Calculated properties

Formula; Space group; System; Method; Remark; Result
amorphous InGaZnO4; -; "Zn atom (bonded to 4 O and 1 H; to 4 O without the defect; 2.12 Å from the defect) at interstitial H (charge -1; as H on metal; nearest metals In at 1.9 Å, Zn at 2.1 Å, Ga at 2.1 Å, Zn at 2.3 Å and In at 3.1 Å)"; LAK on r²SCAN geometries; "such values missed their lab check; a learned potential made the glass; usually not the lowest form at this charge"; electric quadrupole interaction constant C_Q(⁶⁷Zn) 19.9 MHz
the second intermediate in the aqueous cleavage of the Si-Si bond of SiH2-SiH2 in the ring SiH2(SiH2)3 (a cluster model of amorphous silicon) by F⁻; -; "3 further explicit waters, etchant at 1 mol/L, associative path; at this point: with the bond broken and a new group on the center"; ωB97M-V/SMD//B3LYP-D4; -; "IAO-derived charge of the silicon center 0.89 e; IAO charge on the leaving Si -0.37 e; WBI(Si–F, new bond) 0.53"
surface dissociation step C2H6(ad) → 2 CH3(ad) on copper(111); -; -; RPBE//rev-vdW-DF2; -; ETS relative to the gas-phase reactant 3.32 eV
P4mm BaTiO3(001) ferroelectric capacitor with SrO-terminated SrRuO3(001) top and bottom electrodes in short circuit; -; 17 cation planes thick, ending in TiO2, cubic perovskite SrRuO3 strained to fit the film, abrupt single-domain model, with Al in place of all the outermost cations at its top interface, polarized toward the top interface, reached by spontaneous reversal from the opposite polarity; r²SCAN+rVV10; not checked against measurements; "zero-field out-of-plane polarisation of the structure at the centre of the film 34.8 μC cm⁻²; εzz at the film center (relative to bulk at the same in-plane lattice) 0.1 %; mean bulk cation–anion polar displacement along the out-of-plane direction 0.14 angstrom"
one H2 molecule on free-standing monolayer 1H-MoS2 with one S vacancy in the upper face; -; -; RPBE-D3(0) on r²SCAN+rVV10 geometries; "r2SCAN+rVV10 missed its lab check on the few such cases measured; the molecule can also react with the sheet"; adsorption energy (in its physisorption well on the upper side, negative if bound) -0.086 eV
the fourth intermediate in the aqueous cleavage of the Si-N bond of SiF3-NHSiH3 (a cluster model of silicon nitride) by water (helped by H2SO4); -; "3 further explicit waters, etchant at 1 mol/L, its parts already together, associative path; at this point: adduct"; ωB97M-V/SMD//B3LYP-D4; -; "Wiberg bond index (WBI) for the Si-N bond to the departing group 0.44; IAO-derived charge of the silicon center 1.94 e; IAO charge on the leaving N -0.93 e"
the aqueous cleavage of the Ti-O bond of Ti(OH)3-OTi(OH)3 (a cluster model of TiO2) by two HF; -; 3 further explicit waters, etchant at 1 mol/L, its parts already together, a path on which the metal first binds the new group; ωB97M-V/C-PCM//B3LYP-D4; "this method missed its lab check; includes the metal's uptake of water; the metal may hold too few waters; forms with a further bridge, which can be much lower, were left out"; "ΔG of INT3 vs. separated reactants (bond intact, new ligand other than H2O on the metal, 25 °C) -71.3 kJ mol⁻¹; Gibbs free energy of the fourth transition state (H transfer) relative to the separated reactants at 25 °C -8.9 kJ mol⁻¹; Gibbs energy of the fourth intermediate relative to the separated reactants (with the bond whole and a new group other than water on the metal, 25 °C) -17.9 kJ/mol; relative free energy ΔG of the Ti–O bond-breaking transition state TS5 at 25 °C (separated reactants taken as zero) -23.1 kJ mol⁻¹; free energy of the product complex with respect to the isolated reactants at 25 °C -41.0 kJ mol⁻¹"
α-quartz GeO2; #152; germanium-site vacancy (VGe), charge -1, spin 1/2, about C1 symmetry, nucleus: O with 1 Ge at 1.77 Å, with the most spin; r²SCAN on HSE06 geometries; "this charge is never the stable one; in a test radical the isotropic part was over 25% off the all-electron value"; "isotropic ¹⁷O HFCC -93.6 MHz; anisotropic part b of the ¹⁷O hyperfine interaction (A∥ = a_iso + 2b) -137 MHz"
diamond cubic Si; Fd-3m; interstitial K, charge +1, no free-carrier scattering, 1e20 defects/cm³; HSE06 (partly with r²SCAN force constants) + T-matrix and Boltzmann transport; the same calculation in r2SCAN missed its lab check on dopants that give free carriers; lattice thermal conductivity at room temperature with defect scattering from force-constant changes only (defect mass neglected) 113 W/mK
CH2CHCHCH2* → CH2CHCHCH* + H* on Ru(10-11); -; -; RPBE//rev-vdW-DF2; -; "ETS − EIS, with the adsorbed reactant as initial state 0.35 eV; ETS relative to the gas-phase reactant -0.93 eV"
the reaction Ti(CH3CH(CH2)CH3)Cl3* → TiCl3* + CH3CH(CH2)CH3* on Al-terminated Al3Ti(110); -; -; r²SCAN+rVV10//rev-vdW-DF2; the same calculation in rev-vdW-DF2 missed its lab check; ETS − EIS, with the adsorbed reactant as initial state 0.49 eV
Sn2Zn2Ba; #129; r2SCAN structure; r²SCAN+SOC + Boltzmann transport with a constant mean free path; not checked against measurements; "relative resistivity change in a transverse magnetic field (orbital effect, averaged over three axes, B times mean free path of 100 T nm) 4.6 %; relative resistivity change in a transverse magnetic field (orbital effect, averaged over three axes, B times mean free path of 1000 T nm) 110 %; three-axis-averaged longitudinal orbital magnetoresistance at Bλ = 100 T·nm 2.2 %; three-axis-averaged longitudinal orbital magnetoresistance at Bλ = 1000 T·nm 21 %"